crystal, space group, functional, formation energy [eV per atom]
Ba8As5H, No. 5, r2SCAN meta-GGA, -1.26
LaAg2Si2, I4/mmm, r2SCAN meta-GGA, -0.49
Fe7Ga, I4/mmm, r2SCAN meta-GGA, -0.06
barium germanide BaGe2, No. 62, r2SCAN meta-GGA, -0.63
magnesium vanadium oxide Mg4VO5, No. 139, r2SCAN+U, -2.85
Mn-Al compound MnAl5, No. 167, r2SCAN meta-GGA, -0.10
Mg2Rh5BeB2, P4/mbm, r2SCAN meta-GGA, -0.64
yttrium sulfide YS2, No. 12, r2SCANh, -2.04